Calculated properties

Within r2SCAN+rVV10, the reaction MoCl5 → MoCl4* + Cl* at a full inhibitor layer of 3-hexyne (bound by hexyne → C6H9* + ½ H2; 3.2 per nm²) on bare Ru(0001) (1.57 nm² cell) (remark: not checked against measurements; an unconfirmed saddle) is found to have a transition-state energy relative to the separated reactants of -1.15 eV and a transition-state energy difference between the inhibited and uninhibited surfaces (inhibited − uninhibited, each at its best site) of 4.67 eV.

Within ωB97M-V//ωB97X-D3(BJ), gaseous CuCl(SMe2) (name: chloro(dimethyl sulfide)copper) is found to have a carbon 2p content of the orbital containing the added electron in the rearranged negative ion of 34 %, a sulfur 3p content of the orbital containing the added electron in the rearranged negative ion of 26 %, a copper 3d content of the orbital containing the added electron in the rearranged negative ion of 25 %, a chlorine 3p content of the orbital containing the added electron in the rearranged negative ion of 8 % and a root-mean-square (RMS) radius of the attached electron's orbital in the structurally rearranged anion of 2.0 Å.